Computed values

formula, symmetry, functional, remark, result
TbFeSi, #129, DFT (PBEsol), -, ΔH_f -0.7 eV atom⁻¹
Ag16FeAl7B8O32, I-4, r2SCAN meta-GGA, the magnetic order is undecided, net magnetic moment μ 0.1 Bohr magnetons per atom